Calculated properties

Formula; Space group; System; Functional; Remark; Result
a-Si2N2O surface with 1.7 NH2 nm⁻², 3.4 OH nm⁻² and 3.4 NH nm⁻²; -; reaction N-H* + Si2H6 → N-SiH2(SiH3)* + H2, in-plane cell area 1.18 nm², pressure of the gas 10 Pa; transition-state theory on ωB97M-V//r2SCAN+rVV10; "r2SCAN+rVV10 missed its lab check on sticking probabilities; its edge-sharing tetrahedra may be unusually reactive; one patch of a glass that a learned potential made; the slab has a lower form; with estimated vibrations"; log10 of the rate constant of the reaction from the adsorbed state in s⁻¹ (250 °C) -4.7
bare anatase TiO2(101); -; ordered monolayer of the thiol C12H10S (R-SH → RS* + H*, R = biphenyl-4-yl, H* on a surface anion), 5.17 molecules per nm², 2 per cell; BEEF-vdW on rev-vdW-DF2 geometries; not checked against measurements; reaction energy per molecule (from the uncoated surface and the gas, negative if favourable) -0.07 eV
α-cristobalite SiO2(101) surface with 4.9 single silanol groups per nm²; -; "C atom (in C9H23HfN2O; bonded to H, O and 2 C) of the adsorbed product of the step O-Hf(NEtMe)3* + iPrOH → O-Hf(NEtMe)2(OiPr)* + HNEtMe (earlier: Hf(NEtMe)4 binds at O-H and loses NEtMe as HNEtMe), adsorbate coverage of 0.61 per nm²"; PBEsol ΔSCF on r2SCAN+rVV10 geometries; "not checked against measurements; the product may have lower forms"; core-level C 1s binding-energy shift (relative to C bonded to H, O and 2 C in gaseous iPrOH) -0.56 eV
gaseous Ir(PF3)3; -; name: tris(trifluorophosphine)iridium; ωB97M-V//ωB97X-D3(BJ); not checked against measurements; "vertical ionization energy 8.15 eV; adiabatic ionization energy 7.42 eV; vertical electron affinity 2.22 eV; adiabatic electron affinity 3.25 eV; anion vertical detachment energy 4.22 eV"
gas-phase reaction CoBr3 → CoBr2 + Br; -; -; a collision-limit estimate on ωB97M-V//PBE0-D3(BJ); "not checked against measurements; unsure, as CCSD(T) disagrees"; "log10 of an upper bound on the high-pressure rate constant in s⁻¹ (200 °C) 5.2; log10 of an upper bound on the high-pressure rate constant in s⁻¹ (300 °C) 7.0; log10 of an upper bound on the high-pressure rate constant in s⁻¹ (400 °C) 8.3"
*CF2O → *CF2 + *O over Mo(110); -; -; r2SCAN+rVV10//rev-vdW-DF2; not checked against measurements; reaction energy (each species adsorbed separately) -1.05 eV
Pt(001)/P4mm-BaTiO3(001)/Pt(001) junction in short circuit; -; 21 cation planes thick, ending in TiO2, fcc Pt strained to fit the film, abrupt single-domain model; LDA on r2SCAN+rVV10 geometries; "the same calculation in r2SCAN+rVV10 missed its lab check; carriers spilled into the film in r2SCAN+rVV10, so barriers and fields reflect a pinned band edge, not the interface; includes any change in the interface's bonding"; change in the electron barrier on polarization switching (pointing away from the electrode minus toward it) 0.50 eV
a-In–Ga–Zn–O with cation ratio In:Ga:Zn = 3:1:2; -; "O atom (bonded to 2 In and 1 Ga; 3.60 Å from the defect) at interstitial H (charge +1; as a hydroxyl; nearest metals Zn at 2.5 Å, In at 2.5 Å, Zn at 2.7 Å, In at 2.8 Å and Ga at 3.5 Å)"; r²SCAN; "such values missed their lab check; a learned potential made the glass; includes a lasting rearrangement of the glass"; "quadrupole coupling C_Q of ¹⁷O 5.23 MHz; field-gradient asymmetry η 0.06"
Cu2O(100) with bridging OH at an areal density of 5.6/nm², standing in for copper's native oxide; -; "reaction O-H* + HfCl4 → O-HfCl3* + HCl at a full inhibitor layer of butylphosphonic acid (bound by BuPO3H2 + OH* → PC4H10O3* + H2O; 5.6 per nm²), less one molecule per cell,, lateral cell area: 1.43 nm²"; HSE06-D3(BJ)//r2SCAN+rVV10; "not checked against measurements; from a constrained structure, not a true saddle; the reference layer relaxed to a lower form; the true top may be higher"; "transition-state energy (relative to the separated reactants) 0.68 eV; activation barrier (from the adsorbed state) 1.28 eV; shift of the transition-state energy by the inhibitor (inhibited less uninhibited surface, each at its best site) 1.60 eV"
Al-doped Si (Fd-3m, 9.2×10²⁰ cm⁻³, 1.85 at.% substitutional Al); -; periodic dopants in the neutral charge state, lattice vectors of the r2SCAN-relaxed undoped host, spin-orbit effects omitted; TASK on r2SCAN geometries; not checked against measurements; "Fermi level below the valence band edge (undoped host with as many holes in rigid bands) 0.323 eV; density of states at the Fermi level (undoped host with as many holes in rigid bands) 4.5e+21 per eV per cm³"
Rh/Rh(111), single adatom at an A-type step with alternating Rh and Ti edge atoms; -; -; r2SCAN+rVV10; "the slab's magnetism may be an artefact; the added element's arrangement is assumed"; energy at the step's foot relative to the terrace -1.345 eV
the reaction CCHCHC(C)C* → CCHCHCC* + C* on Ru(0001); -; -; harmonic transition-state theory on r2SCAN+rVV10//rev-vdW-DF2; the same calculation in rev-vdW-DF2 missed its lab check on barriers; "log10 of the forward rate constant in s⁻¹ (200 °C) 3.8; log10 of the forward rate constant in s⁻¹ (300 °C) 5.5; log10 of the forward rate constant in s⁻¹ (400 °C) 6.7; log10 of the backward rate constant in s⁻¹ (300 °C, per site at unit coverages) 1.5"
gas-phase reaction TeHEt → Te + C2H6; -; -; CCSD(T)//PBE0-D3(BJ); "not checked against measurements; spin-orbit coupling is treated only roughly"; reaction enthalpy at 298 K 68.4 kJ/mol
AlN; -; Cd at the Al position, spin magnetic moments of 1 and 0 μB in charge states 0 and -1, respectively; DD-r2SCAN; such values missed their lab check; "relaxation energy (charge 0, from the geometry of charge -1) 0.61 eV; Huang Rhys factor (charge 0, from the geometry of charge -1) 12; effective phonon energy (charge 0, along the 0/-1 configuration coordinate) 38 meV; relaxation energy (charge -1, from the geometry of charge 0) 0.70 eV; Huang Rhys factor (charge -1, from the geometry of charge 0) 13; effective phonon energy (charge -1, along the 0/-1 configuration coordinate) 43 meV"
bulk YF3; Pnma; etch reaction YF3(s) + HNMe2(g) → YF2(NMe2)(g) + HF(g); rev-vdW-DF2//r2SCAN+rVV10; only r2SCAN+rVV10 has a lab check's verdict; overall reaction energy per atom removed 5.45 eV
SiO2/Si0.75Ge0.25(110) interface with the Si0.75Ge0.25 strained to Si; -; Si dangling bond (backed by three Si, a centre of the Pb family) near the interface, 0.9 Å into the Si0.75Ge0.25 from interface 1, total charge 0, reaction: Si• + H2 → Si-H + H; r²SCAN; "one path at one site in one model; the released atom ends up bonded, not free; the reactants have a lower arrangement; the products have a lower arrangement; only H's modes are counted; the same calculation in HSE06 missed its lab check"; "zero-point correction to the forward barrier (with hydrogen) -0.096 eV; zero-point correction to the forward barrier (with deuterium) -0.068 eV; zero-point correction to the reverse barrier (with hydrogen) -0.163 eV; zero-point correction to the reverse barrier (with deuterium) -0.115 eV; zero-point correction to the reaction energy (with hydrogen) 0.067 eV; zero-point correction to the reaction energy (with deuterium) 0.047 eV"
a-HfO2 with a surface OH coverage of 6.7 per nm²; -; full inhibitor layer of trimethoxy(phenyl)silane (bound by SiPh(OMe)3 + H* → SiC8H11O2* + CH4O), lateral cell area 1.19 nm², 2.5 molecules per square nanometre; ωB97M-V//r2SCAN+rVV10; "r2SCAN+rVV10 missed its lab check on layers' densities and losses; one patch of a glass that a learned potential made; sensitive to the site"; "mean reaction energy per molecule -1.07 eV; reaction energy of putting back the most weakly held molecule -0.99 eV"
non-crystalline Si3N4 with 4.3 surface NH2 and 4.3 surface NH per square nanometer; -; "reaction N-H* + HfCl4 → N-HfCl3* + HCl at a full inhibitor layer of acetylacetone (enol) (bound by Hacac + NH2* → C5H7O2* + NH3; 3.4 per nm²), in-plane cell area 1.16 nm², pressure of the gas 10 Pa"; transition-state theory on optB88-vdW//r2SCAN+rVV10; "not checked against measurements; an unconfirmed saddle; its edge-sharing tetrahedra may be unusually reactive; one patch of a glass that a learned potential made; the slab has a lower form; with estimated vibrations"; "Arrhenius activation energy of the reaction from the adsorbed state (250 °C) 3.06 eV; log10 of the rate constant of the reaction from the adsorbed state in s⁻¹ (250 °C) -16.3; log10 of the reaction probability per collision (250 °C) -21.2"
pair of neutral K and Xe atoms in vacuum; -; lowest electronic state found, positive when Xe carries the partial positive charge; scalar-relativistic r2SCAN; -; "dipole moment (3.25 Å apart) 2.50 D; dipole moment (3.5 Å apart) 2.19 D; dipole moment (3.75 Å apart) 1.81 D"
gas-phase reaction [In(NMe2)]2 → 2 In(NMe2); -; -; a collision-limit estimate on ωB97M-V//PBE0-D3(BJ); not checked against measurements; "log10 of an upper bound on the high-pressure rate constant in s⁻¹ (200 °C) 5.6; log10 of an upper bound on the high-pressure rate constant in s⁻¹ (300 °C) 7.9; log10 of an upper bound on the high-pressure rate constant in s⁻¹ (400 °C) 9.4"
the gas-phase dissociative electron attachment e⁻ + SnMe(NMe2) → SnMe + NMe2⁻; -; -; r2SCAN-D4//ωB97X-D3(BJ); not checked against measurements; thermochemical threshold energy at 0 K 2.17 eV
an isolated pair of neutral Br and Ta atoms; -; lowest electronic state found, spin-unrestricted; scalar-relativistic PBE0; unlike r2SCAN's; "net number of unpaired spins (0.4 Å apart) 0.00; net number of unpaired spins (1.3 Å apart) 2; net number of unpaired spins (1.4 Å apart) 2; net number of unpaired spins (1.5 Å apart) 2; net number of unpaired spins (1.6 Å apart) 2; net number of unpaired spins (1.8 Å apart) 2"
W(110) slab, initially bare, with F surface coverage of 10.6 atoms per square nanometre; -; lateral cell area of 0.85 nm²; r2SCAN+rVV10; -; "mean Bader charge before the modification (surface W bonded to 1 F of the added atoms) -0.07 e; mean Bader charge after the modification (surface W bonded to 1 F of the added atoms) 0.29 e; mean length of the intact back bonds to W before the modification (surface W bonded to 1 F of the added atoms) 2.717 Å; mean length of the intact back bonds to W after the modification (surface W bonded to 1 F of the added atoms) 2.702 Å"
amorphous carbon hydrogenated to 36 at.% H (model composition C96H54); -; one CH4 molecule, energetically preferred site in one glass model, centered 2.8 Å from the nearest atom of the unperturbed network, closest approach H–H at 2.33 Å, guest at rest; r2SCAN+rVV10; the glass is a bond-switching model; "harmonic wavenumber of the guest with the glass held still (highest mode) 3120 cm-1; harmonic wavenumber of the guest with the glass held still (2nd highest mode) 3110 cm-1; harmonic wavenumber of the guest with the glass held still (3rd highest mode) 3100 cm-1; harmonic wavenumber of the guest with the glass held still (4th highest mode) 2980 cm-1; harmonic wavenumber of the guest with the glass held still (5th highest mode) 1540 cm-1; harmonic wavenumber of the guest with the glass held still (6th highest mode) 1540 cm-1"
[Ga(C6H5O7)(H2O)3] in water; -; "octahedral, singlet, ligand bound by 1 alcohol O and 2 carboxyl O, protonated at carboxyl O; ligand, in any protonation state: citrate"; B3LYP-D4/C-PCM with 12 explicit outer waters; -; "mean bond length from Ga to the ligand's alcohol O 1.927 Å; mean bond length from Ga to the ligand's carboxyl O 2.001 Å; mean bond length from Ga to water 2.005 Å; number of hydrogen bonds donated to the outer waters 6; number of hydrogen bonds accepted from the outer waters 5"
a free-standing (001) film of 6 cation layers cut from tetragonal (P42/nmc) ZrO2; -; indexed on a 3.6 × 3.6 × 5.2 Å cell, with 1 H2O taken up on each face per 26 Å² cell; PBEsol on r2SCAN+rVV10 geometries; not checked against measurements; energy of the crystal that it was cut from relative to the bulk monoclinic (P21/c) phase 78.7 meV per cation
O substituting for one Al atom at a depth of 2.3 Å in Al-terminated θ-CuAl2(001); -; O moves off-site on relaxation; rev-vdW-DF2; "this method missed its lab check on pure metals; metastable, as the impurity lies lower away from the site"; "substitution energy (O taken from gaseous H2O minus H2, Al returned to solid Al) -0.52 eV; segregation energy (from the like site 4.7 Å deep, negative if this site is favored) 0.08 eV"
pseudomorphic Ir on monolayer WS2; -; 3 monolayers; r2SCAN+rVV10; -; "work function 4.97 eV; shortest distance from the first layer to substrate S 2.29 Å; Bader charge per atom of the first layer 0.01 e; magnitude of the top layer's Hirshfeld spin moment per atom 1.07 μB; top layer's d-band centre relative to the Fermi level -1.87 eV"
anion dissociation (NBr3⁻ → NBr2 + Br⁻, gas phase); -; -; ωB97M-V//ωB97X-D3(BJ); not checked against measurements; dissociation energy at 0 K 0.31 eV
Al(CH3)2I(ads) on Cu(111); -; -; optB88-vdW//rev-vdW-DF2; the same calculation in rev-vdW-DF2 missed its lab check on binding energies; "harmonic free energy of adsorption at 10 Pa (200 °C) -0.36 eV; harmonic free energy of adsorption at 10 Pa (300 °C) -0.10 eV; harmonic free energy of adsorption at 10 Pa (400 °C) 0.15 eV"
a-Ga-Zn-O (cation ratio Ga:Zn = 1:2); -; "Zn atom (neighbours O at 1.93, 1.99 and 2.01 Å; nearest metal Zn at 2.69 Å; 2.11 Å from the defect) at an O vacancy holding one H (charge 0; as H on metal; the missing O was bonded to 1 Ga and 2 Zn; nearest metals Ga at 1.8 Å, Zn at 1.9 Å, Zn at 2.1 Å, Zn at 3.0 Å and Ga at 3.4 Å)"; HSE06 on r2SCAN geometries; "a learned potential made the glass; this form is never the stable one in HSE06"; "net s spin on the atom (in its PAW sphere) 0.029 electrons; net p spin on the atom (in its PAW sphere) 0.043 electrons; net d spin on the atom (in its PAW sphere) 0.019 electrons"
MoSSe-on-WSe2 bilayer in metal-over-metal AbA CbC stacking (S-Mo-Se, S facing WSe2); -; bottom-up stacking notation, uppercase anions, strained into a commensurate 1×1 cell; LDA; not checked against measurements; "energy relative to AbA BaB stacking 28.07 meV per unit cell; interlayer spacing between the facing atomic planes 3.056 Å; electrostatic potential step (vacuum above minus below) 537.9 mV; interlayer shear mode of rigid layers 13.8 cm-1; interlayer breathing mode of rigid layers 25.8 cm-1"